{"compound": "unimolecular gas-phase decomposition of SiF2(NH3) to SiF2 + NH3", "method": "CCSD(T)//ωB97X-D3(BJ)", "remark": "not checked against measurements", "bond strength (BDE, 0 K) [eV]": 0.62}
{"compound": "the gas-phase dissociation TaHCl → TaH + Cl", "method": "ωB97M-V//ωB97X-D3(BJ)", "remark": "not checked against measurements; includes a large, rough spin-orbit shift; a ground state's spin is unsure", "bond strength (BDE, 0 K) [eV]": 4.72}